Calculated properties

| formula | case | theory | remark | XPS chemical shift ΔE_b of the Ga 2p level relative to its mean in the defect-free film [eV] |
|---|---|---|---|---|
| amorphous gallium-zinc oxide (5:1 Ga:Zn) | Ga atom (with a share of the trapped electrons; neighbours O at 1.85, 1.89 and 2.01 Å; nearest metal Ga at 2.41 Å; 2.44 Å from the defect) at interstitial H (charge -1; as a hydroxyl; nearest metals Ga at 2.4 Å, Ga at 2.5 Å, Ga at 2.6 Å, Ga at 3.1 Å and Ga at 3.2 Å) | LAK ΔSCF on r2SCAN geometries | not checked against measurements; a learned potential made the glass; metals trap two of the electrons; includes a lasting rearrangement of the glass; without the cell's charged background, about 0.2 eV higher per unit of positive charge | -0.31 |
| amorphous Ga-Zn oxide (Ga:Zn = 1:2) | Ga atom (neighbours O at 1.81, 1.84, 1.84 and 1.89 Å; nearest metal Zn at 2.74 Å), defect-free, quenched sample 4 | r2SCAN ΔSCF | not checked against measurements; a learned potential made the glass | -0.10 |
| a-In–Ga–Zn–O with cation ratio In:Ga:Zn = 1:3:2 | Ga atom (with a share of the trapped electrons; neighbours O at 1.85, 2.01 and 2.08 Å; nearest metal Zn at 2.57 Å; 1.59 Å from the defect) at an O vacancy with one H 2.1 Å away (charge -1; as H on metal; the missing O was bonded to 1 In, 1 Ga and 1 Zn; the metals nearest to the vacant site are Zn at 1.5 Å, Ga at 1.6 Å, In at 2.4 Å, Ga at 3.1 Å and Zn at 3.3 Å) | LAK ΔSCF on r2SCAN geometries | not checked against measurements; a learned potential made the glass; the structure isn't a minimum in HSE06; metals trap two of the electrons, and in HSE06 such forms are almost never as stable as charge +1; without the cell's charged background, about 0.2 eV higher per unit of positive charge | -0.49 |
| amorphous indium-gallium oxide (1:5 In:Ga) | Ga atom (neighbours O at 1.90, 1.91, 1.92, 1.93 and 1.96 Å; nearest metal Ga at 2.89 Å), quenched structure 8, no defects | r2SCAN ΔSCF | not checked against measurements; a learned potential made the glass | -0.24 |